DFT results

The initial uptake of tricarbonyl(trimethylenemethane)ruthenium after the inhibitor N,N-dimethylaniline (100 Pa; a layer with a one-molecule gap in each cell wherever it stays) on adsorbate-free TiN(100) versus a-Si3N4 with coverages of 4.3 NH2 nm⁻² and 4.3 NH nm⁻² (precursor at 10 Pa) was studied in transition-state theory on rev-vdW-DF2//r²SCAN+rVV10 (no better than guessing on published processes) (remark: this method missed its lab check on sticking probabilities; first steps on ideal surfaces, not a film's selectivity; one patch of a glass that a learned potential made; the limits are for a further step that takes 1 s or no time; the slab has a lower form; this approach missed its lab check on selectivity), where its lower limit of log10 of the uptake rate on TiN(100) over that on Si3N4 (150 °C) equals 3.8, its lower limit of log10 of the uptake rate on TiN(100) over that on Si3N4 (250 °C) equals 0.6, its lower limit of log10 of the uptake rate on TiN(100) over that on Si3N4 (350 °C) equals -1.6, its upper limit of log10 of the uptake rate on TiN(100) over that on Si3N4 (150 °C) equals 13.7, its upper limit of log10 of the uptake rate on TiN(100) over that on Si3N4 (250 °C) equals 12.0 and its upper limit of log10 of the uptake rate on TiN(100) over that on Si3N4 (350 °C) equals 9.7.